Task: estimate the MS2 result for HfNi3Si4 (Pm) (remark: doubtful: it includes the strain energy of another functional's geometry).
Answer: formation energy -0.3 eV per atom

Q: What does DFT-LDA give for the vanadium tungsten oxide VWO4 (No. 31) (remark: doubtful: it includes the strain energy of another functional's geometry)?
A: The formation energy is -2.4 eV per atom.

Q: What does r2SCAN+D3(BJ) give for the tantalum tungsten platinum selenide Ta2WPtSe8 (No. 187)?
A: The formation energy is -0.6 eV per atom.

Q: What does rVV10 give for the uranium tin sulfide USnS (No. 129)?
A: The formation energy is -1.0 eV per atom.

Task: estimate the r2SCAN-L result for Ba3P2O2Se6 (No. 164) (remark: doubtful: it includes the strain energy of another functional's geometry).
Answer: formation energy -1.6 eV per atom

Q: What does r2SCAN meta-GGA give for HfPt2S3Se3 (P3m1) (remark: doubtful: it includes the strain energy of another functional's geometry)?
A: The formation energy is -0.8 eV per atom.

Q: What does DFT (PBEsol) give for intermetallic ZrTi2Mo (No. 123)?
A: The formation energy is 0.0 eV per atom.

Task: estimate the DFT (PBEsol) result for intermetallic ScFeAl2 (No. 63) (spins ferromagnetic).
Answer: formation energy -0.4 eV per atom